{"compound": "polar orthorhombic (Pca21) HfO2 with Ba on 3.12% of the cation sites and compensating vacancies on 1.56% of the O sites", "system": "(111) film at +3% biaxial strain, one quasi-random Hf31BaO63 cell", "method": "r2SCAN+rVV10", "mass density [g/cm^3]": 10.015, "effective IR-active phonon frequency [1/cm]": 263}
{"compound": "Al(N(CH3)2)2(acac) adsorbed on Al-terminated RuAl(100)", "system": "acac: acetylacetonate", "method": "RPBE//rev-vdW-DF2", "remark": "the same calculation in rev-vdW-DF2 missed its lab check", "binding energy to the surface (negative if bound) [eV]": -1.14, "formation energy referenced to solid Al and gas-phase CH4, H2O, NH3 and H2 [eV]": 7.73}